Computed values

Formula & Case & Method & Remark & Result \\
\hline
amorphous MoO3 with 4.1 OH/nm² (model of the native oxide on Mo) & reaction O-H* + Ru(EtCp)2 → O-Ru(EtCp)* + EtCpH (Ru(EtCp)2 = bis(ethylcyclopentadienyl)ruthenium) at a full inhibitor layer of aniline (bound by aniline + OH* → C6H6N* + H2O; 2.7 per nm²), less one molecule per cell,, 1.46 nm² cell & rev-vdW-DF2//r2SCAN+rVV10 & not checked against measurements; one patch of a glass that a learned potential made & ΔEr for non-interacting reactants going to non-interacting products 1.23 eV \\
bare W(110) & reaction AlEt3 → C6H14Al* + H* (by C-H scission; AlEt3 = triethylaluminium) at a full inhibitor layer of butanethiol (bound by BuSH → C4H9S* + ½ H2; 6.1 per nm²), 1.48 nm² cell & rev-vdW-DF2//r2SCAN+rVV10 & not checked against measurements; from a constrained structure, not a true saddle & ETS relative to the separated reactants 3.47 eV; activation energy Ea referenced to the adsorbed state 3.94 eV; inhibitor-induced shift in transition-state energy (inhibited minus uninhibited surface, each at its best site) 5.38 eV \\
amine-functionalized monoclinic HfO2(001) bearing 3.8 bridging NH2 and 3.8 bridging OH groups per square nanometer & reaction O-H* + HfCl4 → O-HfCl3* + HCl, 1.06 nm² cell, gas at 10 Pa & transition-state theory on HSE06-D3(BJ)//r2SCAN+rVV10 & not checked against measurements; the slab has a lower form & Arrhenius activation energy for product desorption into the gas phase at 250 °C 0.55 eV; base-10 logarithm of the product desorption rate constant in s⁻¹ at 250 °C 10.4 \\
pristine TiN(100) & reaction RuO4 → RuO3* + O* at a full inhibitor layer of 1-hexyne (bound by BuCCH → C6H9* + ½ H2; 5.6 per nm²), less one molecule per cell,, 1.78 nm² cell & r2SCAN+rVV10 & not checked against measurements; a surface atom is drawn up, over an unknown barrier; its electronic state is in doubt; other bonds change too; the inhibitors move aside, over an unknown barrier & ΔE_rxn (separated reactants → adsorbed products) -6.59 eV \\
Ru(0001) (clean surface) & HfCl4 adsorbed on a full inhibitor layer of butyltrihydroxysilane (bound by Si(nBu)(OH)3 → SiC4H11O3* + ½ H2; 5.1 per nm²), less one molecule per cell,, 1.57 nm² cell & r2SCAN+rVV10 & not checked against measurements; it binds more strongly between the inhibitors; the reference layer relaxed to a lower form & adsorption energy for molecular (undissociated) adsorption, negative if favorable -0.47 eV \\
Cu(111) (clean surface) & bis(ethylcyclopentadienyl)ruthenium adsorbed on a full inhibitor layer of 1,3-diisopropylimidazol-2-ylidene (bound by IiPr → IiPr*; 1.3 per nm²), less one molecule per cell,, 1.48 nm² cell, gas at 10 Pa & transition-state theory on r2SCAN+rVV10 & not checked against measurements; with estimated vibrations & log10 of the equilibrium site occupancy (fraction of sites) by the intact molecule at 250 °C, neglecting reactions -3.5 \\
dried amorphous SiO2 with 1.4 × 10¹⁴ free OH/cm² and strained, exposed surface Si & reaction O-H* + Hf(MeCp)2Me(OMe) → O-Hf(MeCp)2Me* + MeOH (Hf(MeCp)2Me(OMe) = methoxo(methyl)bis(methylcyclopentadienyl)hafnium), 1.45 nm² cell & optB88-vdW//r2SCAN+rVV10 & r2SCAN+rVV10 missed its lab check on barriers; one patch of a glass that a learned potential made; the slab has a lower form & activation energy Ea referenced to the adsorbed state 1.37 eV; ETS relative to the separated reactants -0.90 eV \\
β-Si3N4(0001) with 6.0 OH and 6.0 NH per nm², carrying the product of Ru(chd)(CO)3 → Ru(chd)(CO)2* + CO & H2 adsorbed, 1.50 nm² cell & HSE06-D3(BJ)//r2SCAN+rVV10 & not checked against measurements; the reference surface relaxed to a lower form; the slab has a lower form & adsorption energy for molecular (undissociated) adsorption, negative if favorable -0.09 eV \\